Formula, System, Theory, Remark, log₁₀ of the uptake-rate ratio of TiN(100) to Si3N4 at 150 °C, log₁₀ of the uptake-rate ratio of TiN(100) to Si3N4 at 250 °C, log₁₀ of the uptake-rate ratio of TiN(100) to Si3N4 at 350 °C
"TiN(100) (bare) vs. a-Si3N4 (NH2: 4.3 nm⁻², NH: 4.3 nm⁻²)", "initial uptake of tris(acetylacetonato)iridium with no inhibitor, under 10 Pa of precursor", transition-state theory on rev-vdW-DF2//r2SCAN+rVV10 (no better than guessing on published processes), "this method missed its lab check on sticking probabilities; first steps on ideal surfaces, not a film's selectivity; one patch of a glass that a learned potential made; the slab has a lower form; this approach missed its lab check on selectivity; uptake on TiN(100) may be too high", 18.0, 15.9, 14.5